According to r²SCAN, Sc6Te2S (space group C2/m, No. 12) has a superconducting gap of 0.025 meV, a London penetration depth of 100 nm, a coherence length of 1500 nm, a Sommerfeld coefficient with phonon enhancement of 20 mJ/(K² mol of formula units), a states of both spins at Fermi level of 0.70 per eV per atom and a plasma energy of 2.3 eV. At the r²SCAN level, Zn5Se4S (space group R3m) shows a refractive indices for light polarised (across c) of 2.494 and a refractive indices for light polarised (along c) of 2.489. According to r²SCAN, Sr3Al4O9 (space group P-1, No. 2) has a mean phonon frequency (Sr) of 138 cm-1, a mean phonon frequency (Al) of 485 cm-1 and a mean phonon frequency (O) of 457 cm-1. According to HSE06 with spin–orbit coupling, mobile holes (h⁺) in MgIn2GeN4 (space group I-42m, No. 121) has a Seebeck coefficient at 900 K (doping 1e+18 per cm³) of 793 μV/K, a Seebeck coefficient at 900 K (doping 1e+19 per cm³) of 595 μV/K, a Seebeck coefficient at 900 K (doping 1e+20 per cm³) of 399 μV/K and a Seebeck coefficient at 900 K (doping 1e+21 per cm³) of 218 μV/K.